According to DFT-r2SCAN, SrScCuTe₃ (P2₁/m) has a softest optical mode frequency at q = 0 (negative if unstable) of 38.41 1/cm, an isotropic average of the lattice thermal conductivity tensor at 300 K of 1.442 W/(m·K) and a lattice thermal conductivity (κxx + κyy + κzz)/3 at 300 K with one isotope per element of 1.449 W/(m·K).
According to DFT-HSE06, CrIn₂SbO₈ (Cmmm) has a harmonic mean of the directional hole effective masses of 1.794 m0 and a max. atomic spin moment ms of 1.080 μ_B.
At the DFT-r2SCAN level, In₃Al₃N₂As₄ (P3m1) shows a formation enthalpy of -0.2 eV atom⁻¹.
At the DFT-PBEsol level, TaZnNi (P6₃/mmc) shows an elastic constant C33 of 354.4 GPa, an elastic constant C44 of 63.82 GPa, a direction-averaged ωp of 4.215 eV, a Drude plasma frequency for light polarized in the basal plane of 3.237 eV, an unscreened plasma frequency along c of 5.686 eV and a ρ × λ (directional average) of 12.52 10⁻¹⁶ Ω m².
At the r2SCAN+SOC level, ZrTiC (C2/m) shows a DOS within ~0.2 eV of EF of 0.638 states/eV per atom.
According to DFT-PBEsol, ordered GaP₀.₈Sb₀.₂ (I4̄m2) has a polycrystalline shear wave velocity of 3.189 km s⁻¹ and a Debye temperature derived from elastic moduli of 378.2 K.
At the PET-OMat-S (machine-learned potential) level, ZrNbZn₆ (P4/mmm) shows an elastic constant C44 of 75.36 GPa, a VRH Poisson's ratio of 0.273, a longitudinal sound velocity vl (polycrystalline) of 4.820 km s⁻¹, a polycrystalline shear wave velocity of 2.693 km s⁻¹ and a Debye temperature derived from elastic moduli of 353.5 K.
At the PET-OMAD-S+D3(BJ) (machine-learned potential) level, LaTeCl (P6₃mc) (remark: without LO-TO splitting) shows a highest Γ-point phonon frequency of 183 1/cm.
At the r2SCAN+SOC level, ordered Mg₀.₅Zn₀.₅Cu (Cmmm) (fixed MgPd₂Zn cell) shows a DOS within ~0.2 eV of EF of 0.284 states/eV per atom and a mean Fermi speed of 11.14 10⁵ m/s.
According to DFT-PBEsol, Sr₂Ge (Fm3̄m) has a formation enthalpy of -0.5 eV atom⁻¹.
At the AM05 level, SrP₃ (C2/m) shows an atomic volume of 22 Å^3/atom.
At the DFT-HSE06 level, Mo₂TiTe₆ (C2/m) (fixed Zr₂TiTe₆ cell) shows a DOS within ~0.2 eV of EF of 0.356 states/eV per atom.
According to MS2, Na2AgCuSe2 (P-6m2) (remark: doubtful: it includes the strain energy of another functional's geometry) has a formation enthalpy of -0.5 eV atom⁻¹.
According to DFT-PBEsol, SrRhGa (P4/nmm) (-1.5% biaxial strain in the (001) plane) has an atomic volume of 23 Å^3/atom.
According to MS-B86bl, Sn5Si2C (Cmm2) has a theoretical band gap of 0.0 eV.
At the MVS level, MnV₂S₆ (C2/m) shows a magnetic moment of 0.5 μ_B/atom.
According to HSE06@PBE, rutile-type ZnF₂ has a theoretical band gap of 6.1 eV. Experiment gives it a band gap of 7.0 eV.
According to DFT-HSE06, kyawthuite (SbBiO₄) has a theoretical lowest direct bandgap of 3.817 eV.
According to DFT-r2SCAN, Mg₃Au₂Ag (P4/mmm) (fixed Mg₃Ir₂Ag cell) has a ρ0λ along c of 10.54 10⁻¹⁶ Ω m².
According to DFT-PBEsol, Ta₈Al (I4/mmm) (biaxial ε∥ = -1%, (001) plane) has a DOS within ~0.2 eV of EF of 1.024 states/eV per atom, a strain energy per atom of 2.055 meV/atom and a mean biaxial stress (tension positive) of -2.094 GPa.
At the HISS level, WMoAl10 (P312) shows a theoretical band gap of 0.0 eV.
At the rMS-RPBEl level, ZnAu₂Al (P4/mmm) (fixed MgAu₂Al cell) shows a theoretical band gap of 0.0 eV.
At the DFT-HSE06 level, TiOsCoGa (F4̄3m) (remark: doubtful) shows a theoretical band gap of 0.7 eV.
According to DFT-r2SCAN, Mo₃Cr (Immm) (biaxial ε∥ = +2%, (001) plane) has an atomic volume of 15 Å^3/atom.